First-principles data

* WLaO₄ (Cmmm): HSE06 hybrid DFT (remark: without LO-TO splitting) maximum zone-center phonon frequency (no LO-TO splitting) 812 cm⁻¹
* AuAgBa₄O₆ (Cmcm), 20 GPa: HSE06 hybrid DFT calculated lowest direct bandgap 2.848 eV
* In2Te2ClBr (Cm): r²SCAN+rVV10+SOC atomic volume 34 Å3/atom
* Ta5Nb3Mn4In4 (I4mm), at 5 GPa: r2SCAN meta-GGA atomic volume 16 Å3/atom